According to PBE, Li₂TaNbO₆ in R3 has a Hill shear modulus of 69.59 GPa, a modulus of elasticity (Hill average) of 173.3 GPa, an E_mix (ref. LiTaO₃ and LiNbO₃, both R3c) of 2.263 meV per atom, a ν_VRH of 0.245, a longitudinal sound speed in the polycrystalline material of 5.923 km/s and a speed of sound (shear waves, polycrystal) of 3.442 km/s.